{"compound": "am-SiO2 with a surface OH concentration of 4.1 per nm²", "system": "intact adsorbed SiMe2(NMe2)2, coverage 0.69 per nm²", "method": "r²SCAN on r²SCAN+rVV10 geometries", "remark": "one small patch, and a learned potential made the glass; the surface is metastable, as it has a lower form", "shift of the vacuum level by the adsorbate (relative to the adsorbate-free surface) [eV]": -0.82}